Calculated properties

YPt5 [P6/mmm]
functional: PBEsol
ρλ along the c-axis: 6.555 10⁻¹⁶ Ω m²